Calculated properties

thermal ALD of Mo on Mo(321) from Mo(C6H6)2, then N2H4, doses: 10 Pa for 2 s then 100 Pa for 10 s, with 5 s purges / a mean-field microkinetic model on r²SCAN+rVV10//rev-vdW-DF2 (worse than guessing on published processes) (remark: this model missed its lab check; every site acts as a step edge in the model; the precursor already loosens a ligand as it lands; the model has no sink for the precursor's carbon, so any that stays limits growth; saturation is unsure, as dense layers rebuild the surface; no growth of Mo, with solid C favoured; that may be false, as this functional puts deposition too far uphill) / net growth per cycle of molybdenum at a deposition temperature of 400 °C: 0.045 atoms/nm²
thermal ALD of MoSi2 on Mo/Si-terminated tetragonal MoSi2(110) from Mo(N(CH3)2)4, then SiH4, then H2, doses: 10 Pa for 2 s then 100 Pa for 10 s then 100 Pa for 10 s, with 5 s purges / a mean-field microkinetic model on r²SCAN+rVV10//rev-vdW-DF2 (worse than guessing on published processes) (remark: this model missed its lab check; growth from the precursor alone may be false; the model has no sink for the precursor's carbon, so any that stays limits growth; self-limited growth, with solid SiC favoured; the precursor alone deposits more if its residues can form a compound; growth that counts as self-limited may still rise with the dose) / net growth per cycle of molybdenum at a deposition temperature of 300 °C: 1.8 atoms/nm² / net growth per cycle of silicon at a deposition temperature of 300 °C: 3.5 atoms/nm²